According to r²SCAN on r²SCAN+rVV10 geometries, one N2 molecule in non-crystalline MgAl<sub>2</sub>O<sub>4</sub> (min.-energy site, 1 cell, d(center–nearest atom) = 2.42 Å in pristine glass, min. contact d(N···Al) = 1.97 Å) (remark: not checked against measurements; a learned potential made the glass; the gas is partly an ion, which semilocal DFT favours) has a solution energy (from the free gas, negative if bound) of 2.19 eV.
According to ωB97X-D3(BJ), the reaction of W(CH<sub>3</sub>)<sub>5</sub>(NH<sub>2</sub>) with NH<sub>3</sub> to form W(CH<sub>3</sub>)<sub>4</sub>(NH<sub>2</sub>)<sub>2</sub> and CH<sub>4</sub> in the gas phase has an activation entropy at 298 K and 1 bar (from separated reactants, singlet path) of -182.0 J/(mol K) and a zero-point contribution to the activation enthalpy (from separated reactants, singlet path) of 5.8 kJ/mol.